Computed values

* β-Si₃N₄ in P6₃/m, complex of C substituting for N and P substituting for Si, in its lowest form at each charge: HSE06 (remark: not checked against measurements) formation energy relative to the unstrained crystal at -1.5% hydrostatic volume strain, defect charge 0 -1 meV, formation energy relative to the unstrained crystal at +1.5% hydrostatic volume strain, defect charge 0 0 meV, strain-induced shift in formation energy under -2% in-plane biaxial strain on (001), charge state q = 0 -29 meV, strain-induced shift in formation energy under +2% in-plane biaxial strain on (001), charge state q = 0 23 meV, strain-induced shift in formation energy for the lowest-energy defect orientation, uniaxial stress along [100], -1% strain, q = 0 -47 meV, strain-induced shift in formation energy for the lowest-energy defect orientation, uniaxial stress along [100], +1% strain, q = 0 -21 meV
* amorphous InGaZnO4, O atom (neighbours Ga at 1.87 Å (which has 4 O), Ga at 1.93 Å (4 O), Ga at 1.93 Å (4 O)), defect-free, quenched sample 3, 1 eV broadening, energy scale calibrated to ZnO's measured peak: r2SCAN with half a core hole (remark: not checked against measurements; a learned potential made the glass) O K-edge XANES peak height (absolute cross section, peak 1 of 3) 1.28 Mb, oxygen K-edge photoabsorption cross section at peak 2 of 3 0.75 Mb, O K-edge absorption cross section at the 3rd of 3 peaks 0.48 Mb
* La/Al co-doped SrTiO₃ perovskite (1 La replacing Sr and 1 Al replacing Ti per 4 f.u.), lowest arrangement found, stress-free, space group P2, pseudocubic axes a ≤ b ≤ c: LDA (remark: the same calculation in PBEsol on the r2SCAN+rVV10 structure missed its lab check) electronic dielectric constant along a 5.64, ε∞ (E ∥ b) 5.77, ε^∞_cc 5.73
* HfCp2Cl2 adsorbed on TiN(111), with a full layer of NH in the places of the next N, coverage 1.08 per nm², intact: vdW-DF2 (remark: not checked against measurements; an idealized termination) adsorption energy (negative if bound) -0.71 eV
* CCHCHCHCCC(ads) → CCCHCHCCC(ads) + H(ads) on the Mo(110) surface: harmonic transition-state theory on r2SCAN+rVV10//rev-vdW-DF2 (remark: the same calculation in rev-vdW-DF2 missed its lab check on barriers; the barrier may be far too high, as the path may not begin at the reactant's lowest pose) log₁₀ of the forward rate constant kf (s⁻¹) at 200 °C 8.8, log₁₀ of the forward rate constant kf (s⁻¹) at 300 °C 9.5, log₁₀ of the forward rate constant kf (s⁻¹) at 400 °C 10.0, log10 of the reverse rate coefficient in s⁻¹ per surface site at 300 °C, for unit coverages of the reacting species 3.2
* dissociation of adsorbed SiBrCl₂ into SiCl₂* and Br* on Si-terminated Mo₃Si(110): harmonic transition-state theory on rev-vdW-DF2 (remark: this method missed its lab check on barriers) log₁₀ of the forward rate constant kf (s⁻¹) at 200 °C 10.7, log₁₀ of the forward rate constant kf (s⁻¹) at 300 °C 11.0, log₁₀ of the forward rate constant kf (s⁻¹) at 400 °C 11.3, log10 of the reverse rate coefficient in s⁻¹ per surface site at 300 °C, for unit coverages of the reacting species 11.1
* Ru (0001), bare, reaction [CHO2]* + HfCl4 → Cl* + [CHO2]HfCl3* at a full inhibitor layer of HCOOH (bound by HCOOH → CHO2* + ½ H2; 7.6 per nm²), 1.57 nm² cell: optB88-vdW//r2SCAN+rVV10 (remark: not checked against measurements; the top may be a constrained point on the way into the layer) transition-state energy relative to the separated reactants -0.47 eV
* a-In–Ga–Zn–O with cation ratio In:Ga:Zn = 5:1:6, random O atom, defect-free: r2SCAN with half a core hole (remark: such values missed their lab check; a learned potential made the glass) O K-edge XANES onset at 0.25 Mb (mean of the 5 sites with 1 In and 3 Zn nearest neighbours, broadened by 1 eV, energy scale aligned to the measured ZnO peak) 531.75 eV, E_centroid (O K-edge XAS, 528–548 eV, 1 eV broadening, calibrated to expt. ZnO peak, avg. of 32 sites) 538.59 eV, min E_centroid across 32 sites for O K-edge XAS (528–548 eV, 1 eV broadening, calibrated on the measured ZnO peak) 537.99 eV, center of gravity of the O K-edge absorption spectrum between 528 and 548 eV (broadened by 1 eV, calibrated against the measured peak of ZnO, highest of 32 sites) 539.10 eV, 1-standard-deviation spread in the center of gravity of the O K-edge absorption spectrum over 32 sites 0.27 eV, site-averaged O K-edge NEXAFS centroid for the 5 atoms with a first coordination shell of 2 In and 2 Zn (528–548 eV window, 1 eV broadening, calibrated to the experimental peak position of ZnO) 538.49 eV
* sublimation Al2(OtBu)2(Me)2Cl2(s) → Al2(OtBu)2(Me)2Cl2(g), molecular crystal, space group P21/c, 2 formula units per primitive cell, hypothetical packing copied from the Ga analogue: PBE0-D4//rev-vdW-DF2 (remark: the same calculation in rev-vdW-DF2 missed its lab check on differences between like compounds) ΔE_sub (static, no vibrations) 90.6 kJ mol⁻¹, latent heat of sublimation at 298 K, estimated by subtracting 2RT from the static energy 85.6 kJ mol⁻¹, DFT-D4 dispersion term in the electronic sublimation energy 89.9 kJ mol⁻¹
* one Al atom on free-standing monolayer 1H-MoS2 with one S vacancy in the upper face, at 4% biaxial tension, where it lands from below: r2SCAN+rVV10 (remark: this method missed its lab check) height relative to the layer mid-plane (negative below) -3.19 angstrom
* gas-phase dissociative electron attachment e⁻ + 4-FC6H4NH2 → C6H6N⁻ (SMILES Nc1cc[c]cc1) + F, parent molecule: 4-fluoroaniline: B2GP-PLYP-D3(BJ)//ωB97X-D3(BJ) (remark: not checked against measurements) thermochemical onset at 0 K 4.42 eV
* O vacancy with Mg in place of Hf beside it near the interface of amorphous HfO2 on amorphous InGaZnO4, 0.0 Å into the amorphous HfO2 from interface 1: r2SCAN (remark: one site in one model; includes a wider rearrangement of the stack; a lower structure may be missing; not checked against measurements) passivation reaction energy (negative if exothermic) exchanging atoms with hcp Mg and hcp Hf (Fermi level at mid-gap of amorphous InGaZnO4) 5.32 eV
* amorphous Ga-Zn oxide (Ga:Zn = 5:1), O atom (neighbours Ga at 1.86 Å (which has 4 O), Ga at 1.89 Å (3 O), Ga at 1.90 Å (4 O); 2.96 Å from the defect) at an O vacancy (charge +1; the missing O was bonded to 2 Ga and 2 Zn; nearest metals Ga at 1.8 Å, Zn at 2.0 Å, Zn at 2.2 Å, Ga at 2.3 Å and Ga at 3.2 Å): LAK on r2SCAN geometries (remark: a learned potential made the glass; this form is never the stable one in HSE06) site-projected s spin magnetisation (PAW sphere) 0.008 electrons, l = 1 projected spin population in the atom's PAW augmentation sphere 0.047 electrons
* H₃PO₄ attack on cluster-modeled low-k organosilicate (Si(CH₃)₃-OH) in water with Si-O bond rupture, 3 further explicit waters, etchant at 1 mol/L, direct path with no adduct: LC-ωPBE-D3(BJ)/SMD//B3LYP-D4 (remark: this method missed its lab check; the change with temperature is unreliable; a structure keeps a stray imaginary mode) log₁₀(k_TST/s⁻¹) per bond (80 °C, [etchant] = 1 M) -1.4, log₁₀(k_TST/s⁻¹) per bond (160 °C, [etchant] = 1 M) -0.3
* Ir-Al compound IrAl in Pm-3m, randomly distributed O interstitials, 2.8 per 100 lattice sites: r2SCAN on PBEsol geometries DOS at EF 0.22 states/(eV atom)
* gas-phase oxidative addition CoCp(CO) + H2 → CoH2Cp(CO): transition-state theory with Eckart tunneling on PW6B95-D3(BJ)//ωB97X-D3(BJ) (remark: the same calculation in ωB97M-V missed its lab check on rates; needs a change of spin, so may be far slower; overstated, as the saddle lies below the reactants; may be far slower at low pressure; a path in another spin may be far faster) decadic logarithm of the infinite-pressure rate coefficient in cm³ s⁻¹ molecule⁻¹ for the singlet route at 100 °C -13.4, decadic logarithm of the infinite-pressure rate coefficient in cm³ s⁻¹ molecule⁻¹ for the singlet route at 200 °C -13.3, decadic logarithm of the infinite-pressure rate coefficient in cm³ s⁻¹ molecule⁻¹ for the singlet route at 300 °C -13.3, decadic logarithm of the infinite-pressure rate coefficient in cm³ s⁻¹ molecule⁻¹ for the singlet route at 400 °C -13.2